Calculated properties

Calculations on the gas-phase insertion pathway from SiH2I2 + SiHCl to SiH2ClSiHI2 with ωB97X-D3(BJ) yield a Hirshfeld charge on the less positive Si at the reaction site in the product of 0.15 e and a Hirshfeld charge on the more positive Si at the reaction site in the product of 0.23 e.